DFT results

Within r2SCAN, B on Si's site near the interface of SiO2 on the polar faces of 4H-SiC (1.5 Å into the 4H-SiC from interface 2, the C face, (000-1), of 4H-SiC against SiO2, at a site bonded to 4 C) (remark: one site in one model; the same calculation in HSE06 missed its lab check) is found to have a transition level above valence band of 4H-SiC (+1/0) of 0.34 eV and a transition level above valence band of 4H-SiC (0/-1) of 0.64 eV.